DFT results

* monoclinic SnGeO4 [P2/c, #13]: DFT (PBE) (remark: doubtful) mh* (harmonic average over directions) 2.132 m_0